amorphous Si3N4 with 4.3 NH2 and 4.3 NH per nm², HfCl4 adsorbed on a full inhibitor layer of 1,2,4-triazole (bound by triazole + NH2* → C2H2N3* + NH3; 3.4 per nm²), 1.16 nm² cell
functional: r2SCAN+rVV10
remark: one patch of a glass that a learned potential made; the slab has a lower form
shortest distance from the molecule's Hf to an inhibitor's N: 2.44 Å
height of the precursor's Hf above the undisturbed layer's top heavy atom: 1.3 Å
net Bader charge of the adsorbed molecule: -0.09 e